First-principles data

Formula; Symmetry; Case; Method; Remark; Surface energy σ [J m-2]
(110)-oriented Fe2CoPtB2 surface; Fmm2; film thickness 7.4 Å; DFT-PBEsol; -; 2.4
(110)-oriented Hg2InSe surface; C2/m; film thickness 7.8 Å; PBEsol+D3(BJ); doubtful: it includes the strain energy of another functional's geometry; 0.6